r2SCAN run on orthorhombic V3W2Si3 (Ibam) finished: interband ε2 (0.5 eV) = 83, interband ε2 (0.75 eV) = 56, interband ε2 (1 eV) = 51, interband ε2 (1.25 eV) = 42, interband ε2 (1.5 eV) = 32, interband ε2 (2 eV) = 26
r2SCAN run on tetragonal Y4HfAs5 (I4/m) finished: interband ε2 (0.5 eV) = 6.2, interband ε2 (0.75 eV) = 2.3, interband ε2 (1 eV) = 2.7, interband ε2 (1.25 eV) = 4.7, interband ε2 (1.5 eV) = 6.3, interband ε2 (2 eV) = 9.2
r2SCAN run on trigonal Ni2RhIr2 (P-3m1) finished: interband ε2 (3 eV) = 16, interband ε2 (5 eV) = 5.5
r2SCAN run on monoclinic Pd2AgGa8 (C2/m) finished: interband ε2 (0.5 eV) = 93, interband ε2 (0.75 eV) = 82, interband ε2 (1 eV) = 65, interband ε2 (1.25 eV) = 52, interband ε2 (1.5 eV) = 42, interband ε2 (2 eV) = 30
r2SCAN run on NdNi4B (P6/mmm) finished: interband ε2 (0.5 eV) = 70, interband ε2 (0.75 eV) = 56, interband ε2 (1 eV) = 44, interband ε2 (1.25 eV) = 32, interband ε2 (1.5 eV) = 30, interband ε2 (2 eV) = 25
r2SCAN run on tetragonal CaMo2Si2C (P4/mmm) finished: interband ε2 (0.5 eV) = 18, interband ε2 (0.75 eV) = 22, interband ε2 (1 eV) = 30, interband ε2 (1.25 eV) = 27, interband ε2 (1.5 eV) = 26, interband ε2 (2 eV) = 25
r2SCAN run on hexagonal SrNi2Ga9 (P6/mmm) finished: interband ε2 (3 eV) = 15, interband ε2 (5 eV) = 6.9
r2SCAN run on monoclinic CaMg3Ga (P2_1/m) finished: interband ε2 (3 eV) = 8.1, interband ε2 (5 eV) = 2.8